First-principles data

formula	system	theory	remark	result
Ga0.75Sc0.25N:La (12.5 cat%), layered hexagonal structure with the layers fixed flat	0 GPa, Ga30Sc12La6N48 quasirandom supercell, single configuration	PBEsol	not checked against measurements	cell length a 3.532 Å; lattice parameter c 4.710 Å
SrHfO3 perovskite with 2 N on O sites and 1 oxygen vacancy per 8 f.u.	stress-free P1 cell, most stable ordering found, pseudocubic frame with a ≤ b ≤ c	r2SCAN+rVV10	not checked against measurements	a-axis length 4.068 Å; length of lattice vector b 4.083 Å; c 4.105 Å; cell volume divided by the number of formula units 68.18 Å3; average cation–anion–cation bond angle between linked octahedra 158.7 degrees; maximum deviation from 90° of the angles between lattice vectors 0.3 degrees
AlN:La (16.7 cat%), layered hexagonal structure with the layers fixed flat	in-plane lattice fixed to that of wurtzite (0001) at 0% biaxial strain, one Al40La8N48 special quasirandom structure	r²SCAN	not checked against measurements	cell length a 3.251 Å; lattice parameter c 5.243 Å
Ruddlesden–Popper (RP) compound Sr4Ti3O10	(001) film at -2% biaxial strain, space group Cmce, the ideal Ruddlesden-Popper cell's axes a ≤ b	r2SCAN+rVV10	not checked against measurements	a-axis length 3.815 Å; length of lattice vector b 3.815 Å; c 28.521 Å; cell volume divided by the number of formula units 207.60 Å3; average cation–anion–cation bond angle between linked octahedra 172.9 degrees